Within PBEsol+SOC, Ce2Se2BrCl (P-4m2) (+2% uniaxial strain along [001]) is found to have a net magnetization of 0.30 μB/atom. CdCr2TiO6 (R3) was studied in HSE06, where its theoretical electronic band gap equals 3.77 eV. Within PET-OMat-S (machine-learned potential), HfTa2VO8 (C222) is found to have a bulk modulus K of 153 GPa. Ba2CdF6 (I4/mmm) (on the lattice of Ba2CoF6) was studied in HSE06, where its theoretical electronic band gap equals 5.93 eV. Within GLLB-SC, ordered In0.75Ga0.25P (Amm2) (+2.25% biaxial strain in the (001) plane) is found to have a hole eff. mass (directional harmonic avg.) of 0.193 m0. Within MN12-SX, PbZn3SSe3 (Pmm2) (+0.5% uniaxial strain along [010]) is found to have a theoretical electronic band gap of 1.34 eV. Within r2SCAN, SnCd3STe3 (P3m1) (+1.6% biaxial strain in the (11-20) plane, other dimensions held) is found to have a total energy per atom referenced to zero strain of 3.563 meV atom⁻¹ and a mean in-plane stress (negative in compression) of 1.173 GPa. Within PBEsol, Hf4InC2As (P-6m2) is found to have a reflectance (589 nm) of 48.38 %, a refractive index at 589 nm of 3.290, an extinction coefficient k at 589 nm of 2.663, a refractive index at 193 nm of 1.952 and an extinction coefficient k at 193 nm of 2.052.